Simulation summary

Crystal	Space group	System	Method	Remark	Result
CoNi3Ge4	Pm	neutral Co vacancy, 32-atom cell	r2SCAN	-	DOS within ~0.4 eV of EF 0.320 states/eV per atom
monoclinic GaLa3C	C2/m	-	SevenNet-0 (machine-learned potential)	doubtful: it relaxed to a cell whose proportions differ from the given one's by over 8%	VRH shear modulus G 12.58 GPa; polycrystalline Young's modulus (Hill) 34.65 GPa; VRH Poisson's ratio 0.377; longitudinal sound velocity vl (polycrystalline) 3.260 km s⁻¹; transverse elastic wave velocity in the polycrystal 1.449 km s⁻¹; Debye characteristic temperature from elastic data 161.0 K